Calculated properties

compound; symmetry; case; method; remark; result
tetragonal magnesium mercury cadmium sulfide (Mg2HgCdS4); I-42m; N(S); DD-RSH-CAM; -; "transition level above valence band (+3/+2) 0.94 eV; transition level below conduction band (+3/+2) 2.33 eV; transition level above valence band (+2/+1) 1.02 eV; transition level below conduction band (+2/+1) 2.25 eV; transition level above valence band (+1/-1) 1.36 eV; transition level below conduction band (+1/-1) 1.91 eV"
Ba2SrWO6; C2/m; W on Sr's site; r²SCAN with HSE06 band edges; further charges may be stable; "transition level above valence band (+5/+4) 0.86 eV; transition level below conduction band (+5/+4) 3.44 eV"